Computed values

a-HfO2, initially bare, with O swapped for 2 Cl at 2.5 nm⁻², recoil ejection of HfCl4 from the surface, kick along the outward normal to the group HfCl4 as a whole with ligands that it shared with its neighbours, which has 2 Hf-O and 4 Cl-Hf bonds to the surface and whose Hf lies 2.38 Å below the highest atom, 1.19 nm² cell at 0 K, one trajectory after a recoil of 12.88 eV by r2SCAN molecular dynamics (remark: may be off, as the trajectory didn't conserve energy well; a learned potential made the glass) => HfCl4 kinetic energy perpendicular to the surface at 287.03 fs 0.76 eV